Computed values

compound	space group	system	theory	remark	result
K3NaZn2Sn2	Pm	neutral K vacancy (site 2 of 3), 32-atom cell	GGA-PBEsol	doubtful: the moment doesn't fit the electron count, so bands are partly filled on this k-mesh	calculated energy gap between occupied and unoccupied states 0.000 eV
C15 NbCo₂	#227	Rh_Co, 1 in every 16 substituted	r²SCAN	-	a-axis length 6.710 Å; ⟨d⟩ from the doped site to its 6 NNs 2.435 Å; relative change in volume per atom 1.606 %
Sn₂HgBi₂	#127	-	GGA-PBEsol	-	calculated electronic band gap 0.0 eV
Ti6PtSn	Pm-3	Au substituting for Pt, 1 in 4	r2SCAN+SOC	-	substitution energy E_sub 0.9 eV
Co5Pd3	Amm2	-	PBEsol+DMFT	-	largest long-lived d-shell local moment in the paramagnetic state 1.400 μ_B; largest instantaneous d-electron local moment 1.817 μ_B; quasiparticle mass enhancement 3.412
Hf3ZrTaS10	P3m1	neutral S vacancy (site 5 of 10), 45-atom cell, from the pure elements	GGA-PBEsol	doubtful: it includes the strain energy of another functional's geometry	E_f 3.1 eV
V₂Se₃	#12	Va_Se⁰ (site 1 of 3), 30-atom supercell	PBEsol+DMFT	-	largest long-lived d-shell local moment in the paramagnetic state 0.698 μ_B; largest instantaneous d-electron local moment 2.082 μ_B
K2P2O5F2	C2/c	Na substituting for K, 1 in 8	HSE	-	calculated width of the largest electronic gap close to E_F 6.931 eV; calculated energy gap between occupied and unoccupied states 6.931 eV